| formula | space group | case | method | remark | surface energy [J m-2] |
|---|---|---|---|---|---|
| triclinic ordered NaHf$_{0.75}$Ti$_{2.25}$N$_{4}$(101) | P1 | - | DFT (r2SCAN) | - | 1.17 |
| orthorhombic RbInO$_{2}$(102) | Pbca | - | DFT (r2SCAN) | - | 0.67 |
| rhombohedral LuPa$_{3}$N$_{4}$(0001) | R-3m | - | DFT (r2SCAN) | - | 2.26 |
| TiFeCo | Imma | (100) surface | DFT (r2SCAN) | - | 2.62 |
| rhombohedral Sr$_{15}$GeO$_{16}$(12-32) | R3m | - | DFT (r2SCAN) | may be polar | 0.76 |
| W2P | P21/m | (102) surface | DFT (r2SCAN) | - | 2.43 |
| orthorhombic Ba$_{12}$Zn$_{11}$PdZr$_{2}$S$_{28}$(110) | Fmm2 | - | DFT (r2SCAN) | - | 0.72 |
| monoclinic ordered In$_{0.75}$Ga$_{0.25}$N(31-3) | Cm | - | r2SCAN+rVV10 | - | 1.70 |
| hexagonal MoBeB(11-24) | P6$_{3}$/mmc | - | DFT (LDA) | - | 3.14 |
| tetragonal Mo$_{2}$GeB$_{2}$(201) | P4/mbm | - | DFT (r2SCAN) | - | 1.40 |
| B8 BaO(10-11) | - | - | DFT (r2SCAN) | perhaps lowered by a distortion | 0.55 |
| Ca7Sc2O10 | C2/m | (201) surface | DFT (r2SCAN) | - | 0.83 |
| cubic Ti$_{4}$As$_{3}$(110) | I-43d | - | DFT (r2SCAN) | - | 1.53 |
| monoclinic Nb$_{6}$O(20-1) | C2/m | - | DFT (r2SCAN) | - | 2.33 |
| monoclinic Tl$_{9}$GaTi$_{3}$O$_{12}$(010) | P2$_{1}$ | - | DFT (r2SCAN) | - | 0.17 |
| cubic Ca$_{3}$SiO(211) | Pm-3m | - | DFT (r2SCAN) | - | 1.06 |
| cubic TiGe$_{23}$N$_{32}$(210) | P-43m | - | DFT (r2SCAN) | may be polar | 2.09 |
| tetragonal Cd$_{2}$ZnBeS$_{4}$(103) | I-4 | - | r2SCAN+rVV10 | - | 0.83 |
| triclinic Se$_{5}$S(02-1) | P1 | - | r2SCAN+rVV10 | - | 0.22 |
| monoclinic Ti$_{4}$F$_{15}$(20-1) | P2$_{1}$ | - | r2SCAN+U+rVV10 | - | 0.23 |
| monoclinic LiCuSc$_{2}$Se$_{4}$(001) | Pm | - | r2SCAN+rVV10 | - | 0.44 |
| rhombohedral Y$_{2}$RhSe(10-17) | R-3m | - | DFT (r2SCAN) | - | 0.89 |
| Al2Te3 | Cc | (11-2) surface | r2SCAN+rVV10 | - | 0.51 |
| monoclinic MgHf$_{5}$N$_{6}$(10-1) | C2/m | - | DFT (r2SCAN) | - | 1.64 |
| orthorhombic Ba$_{3}$GaN$_{3}$(010) | Cmcm | alternate slab termination | DFT (r2SCAN) | - | 0.42 |
| Zr4CuAl7 | P2/m | (100) surface | DFT (r2SCAN) | - | 1.91 |
| orthorhombic SrNb$_{2}$Se$_{4}$(001) | Pbcn | - | r2SCAN+rVV10 | - | 0.86 |
| tetragonal K$_{4}$Nb$_{6}$O$_{13}$(001) | I4/mmm | - | DFT (r2SCAN) | - | 0.21 |
| α-RhBi$_{2}$(010) | - | - | r2SCAN+rVV10 | - | 1.02 |
| CaGeOSe2 | P212121 | (001) surface | r2SCAN+rVV10 | - | 0.54 |
| trigonal TmCuZn$_{2}$O$_{4}$(11-20) | P-3m1 | - | DFT (r2SCAN) | - | 1.13 |
| GdGa18B5N24 | P1 | (010) surface | DFT (r2SCAN) | - | 1.39 |